First-principles data

According to r2SCAN+rVV10, the reaction H2S(g) → S(surface) + H2(g) on initially unpassivated, dimerized germanium (100) in the buckled p(2×2) structure, after adsorbing 1.6 sulfur atoms per nm² (simulation cell with a 1.28 nm² cross-section parallel to the surface) (remark: this method missed its lab check on metals; a rebuilt layer, which a real surface needn't reach) has an avg. reaction energy, zero to current coverage of -0.92 eV.